Simulation summary

Calculations on the (101) surface of germanium disulfide (GeS<sub>2</sub>) in I-4 with r2SCAN+rVV10 (remark: may be polar) yield a specific surface energy of 0.44 J/m².
With r2SCAN+rVV10, we obtain for ordered LaIn<sub>0.5</sub>Al<sub>0.5</sub>O<sub>3</sub> in Cmc2<sub>1</sub> a compression modulus of 105 GPa.
With r2SCAN, we obtain for C<sub>6</sub>Ta<sub>2</sub>Ti<sub>3</sub>V<sub>4</sub> in C2/m a density of 7.71 g/cc, a decomposition energy (negative if stable) of 21 meV per atom, a cohesive energy of 7.05 eV/atom and a DOS at the Fermi level of 0.26 per eV per atom.
With r2SCAN, we obtain for corundum-type rhodium(III) oxide a calculated direct band gap of 1.20 eV. Experiment gives Rh2O3 (III, Pbca) a band gap of 1.2 eV.
With r2SCAN, we obtain for Tl2HfF6 in C2/m a density of 6.69 g/cc, a decomposition energy (negative if stable) of 27 meV per atom and a cohesive energy of 4.90 eV/atom.
Calculations on AgAu<sub>2</sub>Ga<sub>3</sub>O<sub>15</sub>Sc<sub>6</sub> in Cmc2<sub>1</sub> with HSE06 yield a calculated band gap of 3.13 eV.
With r2SCAN, we obtain for Cu2MnGeSe4 in Pmn21 a mean atomic volume of 22.3 Å3/atom.
With r2SCAN, harmonic, we obtain for SrRuH8 in I4mm a frequency of the lowest-lying optic mode at the Brillouin-zone centre (r²SCAN, imaginary taken as negative) of -89 cm⁻¹, a highest Γ-point phonon frequency without LO-TO splitting (r2SCAN) of 2077 cm⁻¹, a lowest phonon frequency at cell-doubling wave vectors from r2SCAN (negative values denote imaginary modes) of -167 cm⁻¹, a r2SCAN most negative phonon frequency (0 if no imaginary modes) of -167 cm⁻¹ and a phonon cutoff frequency from r2SCAN of 2078 cm⁻¹.
Calculations on Ga<sub>18</sub>TaTi<sub>6</sub>Zn<sub>3</sub> in R-3 with r2SCAN yield an E<sub>form</sub> of -0.32 eV/atom.
With r2SCAN, we obtain for protoenstatite (magnesium metasilicate) a G-modulus of 70 GPa and a Young's modulus of elasticity of 174 GPa. When it is measured, the shear modulus is 63 GPa (protoenstatite, 298 K, isotropic average). When MgSiO3 (phase not stated) is measured, the Young's modulus is 90 GPa (ceramic).
Calculations on Hf<sub>2</sub>O<sub>9</sub>PtSr<sub>3</sub> in P2<sub>1</sub>/c with r2SCAN yield an E<sub>form</sub> of -3.02 eV/atom.
Calculations on Cu(N2)(AsF6) in P212121 with r2SCAN+rVV10 yield an E<sub>form</sub> of -1.68 eV/atom.
With r2SCAN+rVV10, we obtain for a neutral Ge vacancy in GeSiTe<sub>3</sub> in P-31m a change in net magnetic moment per vacancy of 0.00 μB.
With r2SCAN, we obtain for the (30-1) surface of Ru2Ir2Si3P in P21/c a specific surface energy of 2.00 J/m².
Calculations on BaS<sub>4</sub>W in I4<sub>1</sub>/acd with r2SCAN yield an optical dielectric constant calculated with r2SCAN of 4.15.
With r2SCAN, we obtain for GeHfSi in Cmcm an E<sub>form</sub> of -0.51 eV/atom.
With r2SCAN+U, we obtain for Mn4CrO8 in C2/m a maximum magnetic moment on an individual atom of 4.15 μB, a magnetization of 0.00 T and a FM stabilisation energy against the most favourable competing order of -16 meV per magnetic atom.
Calculations on the (1-11) surface of BaCaH4 in P-1 with r2SCAN yield a specific surface energy of 0.45 J/m².
With band alignment in G0W0 (on r2SCAN's bands), we obtain for HLa<sub>3</sub>O<sub>4</sub>Se(0001) surface in R-3m an IP (G0W0, most stable surface) of 3.92 eV and a depth of the G0W0 quasiparticle conduction band edge below the vacuum level of -0.39 eV.
With r2SCAN, we obtain for BaC<sub>4</sub>V<sub>4</sub> in P-42m an E<sub>form</sub> of -0.33 eV/atom.
With r2SCAN+rVV10, we obtain for BaCaCuSe<sub>3</sub>TeY in Cmc2<sub>1</sub> a G-modulus of 30 GPa and a Young's modulus of elasticity of 76 GPa.
Calculations on Hf<sub>3</sub>MgN<sub>10</sub>ScTa<sub>2</sub>Ti in Cm with r2SCAN yield a density of 9.47 g/cc, a cohesive energy of 6.84 eV/atom and a DOS at the Fermi level of 0.067 per eV per atom.
Calculations on mercury titanate (HgTiO<sub>3</sub>) in R-3 with r2SCAN+U+rVV10 yield an E<sub>form</sub> of -2.12 eV/atom.
With r2SCAN, we obtain for Ag<sub>2</sub>Sc<sub>3</sub>Zn<sub>2</sub> in Immm a magnetic moment of 0.00 μ_B/atom.
With r2SCAN+D4, we obtain for FeMg<sub>2</sub>O<sub>14</sub>P<sub>4</sub>Ru in P-1 a maximum magnetic moment on an individual atom of 3.44 μB, a magnetization of 0.00 T and a FM stabilisation energy against the most favourable competing order of -1 meV per magnetic atom.
Calculations on CaF<sub>6</sub>Sn in P-31c with r2SCAN+rVV10 yield an E<sub>form</sub> of -3.35 eV/atom.
With r2SCAN, we obtain for CuGe<sub>19</sub>N<sub>40</sub>SnZn<sub>19</sub> in P1 a density of 6.10 g/cc, a decomposition energy (negative if stable) of 29 meV per atom and a cohesive energy of 4.05 eV/atom.
With r2SCAN+U, we obtain for O<sub>5</sub>TaU in C2/c a maximum magnetic moment on an individual atom of 0.84 μB, a magnetization of 0.00 T and a FM stabilisation energy against the most favourable competing order of -2 meV per magnetic atom.
With r2SCAN, we obtain for antiperovskite OPbSr<sub>3</sub>(211) surface in Pm-3m (remark: on (211), N next to Sr, H to O) an E<sub>ads</sub>(dissociated NH<sub>3</sub>, adjacent fragments, r2SCAN) of -0.14 eV.
Calculations on La<sub>32</sub>Sn<sub>23</sub> in I-4 with r2SCAN yield a density of 6.28 g/cc, a decomposition energy (negative if stable) of 22 meV per atom, a cohesive energy of 4.54 eV/atom and a DOS at the Fermi level of 0.54 per eV per atom.
With r2SCAN+U, we obtain for CrMg<sub>8</sub>Ni<sub>15</sub>O<sub>24</sub> in Cmm2 a density of 5.66 g/cc and a decomposition energy (negative if stable) of 41 meV per atom.
Calculations on MoO<sub>5</sub>Th<sub>2</sub> in I4/m with r2SCAN yield a magnetic moment of 0.00 μ_B/atom.